RuNbO4 [Cmmm], +0.8% biaxial strain in the (100) plane
functional: revPBE
electronic density of states near the Fermi level (within about 0.2 eV): 0.641 states/eV per atom
spin polarisation near the Fermi level: -16.60 %
max. atomic spin moment ms: 0.217 μ_B

AlAu [R-3m]
functional: GGA-PBEsol
electronic density of states near the Fermi level (within about 0.2 eV): 0.350 states/eV per atom

orthorhombic ordered AuCl0.5Br0.5 [Amm2, #38]
functional: MS2
electronic density of states near the Fermi level (within about 0.2 eV): 0.172 states/eV per atom
mean Fermi speed: 3.661 10⁵ m/s

rhombohedral In4NP2Sb [R3m, #160], +1% biaxial strain in the (0001) plane
functional: r2SCAN+rVV10
electronic density of states near the Fermi level (within about 0.2 eV): 0.103 states/eV per atom